Calculated properties

- rhombohedral InSc₃Y₄N₈ [R3m, #160]: BEEF-vdW calculated largest E_g near the Fermi energy 0.442 eV, calculated electronic gap between occupied and empty levels 0.442 eV
- monoclinic In₂Cu₂S₃Te [C2, #5], Ag_Cu center, sublattice concentration 1/8: GW (G0W0@HSE06) calculated largest E_g near the Fermi energy 0.775 eV, calculated electronic gap between occupied and empty levels 0.775 eV
- rhombohedral WBi₆O₁₂ [R3̄, #148], H_O center (next to 1 W), sublattice concentration 1/24: HSE calculated largest E_g near the Fermi energy 3.631 eV, calculated electronic gap between occupied and empty levels 0.000 eV
- monoclinic MoRb₂O₂S₂ [C2/c, #15], vanadium dopant on a Mo site, sublattice concentration 1/4: r²SCAN calculated largest E_g near the Fermi energy 1.764 eV, calculated electronic gap between occupied and empty levels 0.623 eV
- monoclinic IrTaO₄ [C2/m, #12]: LDA calculated largest E_g near the Fermi energy 1.022 eV, calculated electronic gap between occupied and empty levels 1.022 eV
- triclinic Al₂Ga₄As₅Sb [P1, #1]: GGA-PBEsol calculated largest E_g near the Fermi energy 0.472 eV, calculated electronic gap between occupied and empty levels 0.472 eV
- tetragonal Ga₃In₂P₅ [I4̄m2, #119], neutral Vac_In center, 30-atom host supercell: r²SCAN calculated largest E_g near the Fermi energy 1.405 eV, calculated electronic gap between occupied and empty levels 0.000 eV; vs experimental value: Ga0.6In0.4P (alloy, F-43m): band gap = 1.85 eV (approximate; 30-35 nm film made by In ion implantation of GaP(111) and annealing)
- tetragonal Hf₃Sr₂BaO₉ [P4/mmm, #123]: r²SCAN calculated largest E_g near the Fermi energy 4.279 eV, calculated electronic gap between occupied and empty levels 4.279 eV
- monoclinic SiO₂ (silicon dioxide) [C2/c, #15], vanadium dopant on a Si site (site 2 of 2), sublattice concentration 1/18: DD-RSH-CAM calculated largest E_g near the Fermi energy 8.055 eV, calculated electronic gap between occupied and empty levels 8.055 eV, total spin moment m_s of the cell 1 Bohr magnetons, largest atomic spin magnetic moment 0.825 Bohr magnetons; vs experimental value: undoped SiO2 (phase not stated): band gap = 9.0 eV (indirect)
- monoclinic Al₃GaP₂Sb₂ [Cm, #8], Sn_Sb center (site 2 of 2), sublattice concentration 1/12: HSE (remark: doubtful) calculated largest E_g near the Fermi energy 0.698 eV
- trigonal Sn₃GeSi₈ [P3m1, #156]: HISS calculated largest E_g near the Fermi energy 0.728 eV, calculated electronic gap between occupied and empty levels 0.728 eV
- trigonal SnGeSi₁₀ [P3m1, #156]: GAM calculated largest E_g near the Fermi energy 0.290 eV, calculated electronic gap between occupied and empty levels 0.290 eV
- monoclinic Al₂Cu₂STe₃ [C2, #5], Cl_S center, sublattice concentration 1/4: r2SCAN+D4 (remark: doubtful: the moment doesn't fit the electron count, so bands are partly filled on this k-mesh) calculated largest E_g near the Fermi energy 1.078 eV, calculated electronic gap between occupied and empty levels 0.000 eV
- triclinic W₂La₂O₉ [P1̄, #2], Lu_W center (6-fold site), sublattice concentration 1/4: LDA calculated largest E_g near the Fermi energy 2.677 eV, calculated electronic gap between occupied and empty levels 0.085 eV
- orthorhombic BTO: DD-r2SCANH calculated largest E_g near the Fermi energy 4.431 eV, calculated electronic gap between occupied and empty levels 4.431 eV; vs experimental value: BaTiO3 (tetragonal perovskite): band gap = 3.2 eV (approximate value)
- monoclinic AgLaBaS₃ [C2/m, #12], neutral La_Ag center, 36-atom host supercell: HSE (remark: doubtful: the moment doesn't fit the electron count, so bands are partly filled on this k-mesh) calculated largest E_g near the Fermi energy 2.084 eV, calculated electronic gap between occupied and empty levels 0.000 eV, total spin moment m_s of the cell 1 Bohr magnetons, largest atomic spin magnetic moment 0.182 Bohr magnetons